compound & space group & system & method & shortest distance from Ti to the nearest Ti [Å] & shortest distance from Ti to the nearest Mo [Å] & shortest distance from Mo to the nearest Mo [Å] \\
\hline
Mo & Im-3m & randomly placed Ti atoms on Mo sites, 6.0 per 100 lattice sites & GGA-PBEsol & 2.74 & 2.68 & 2.67 \\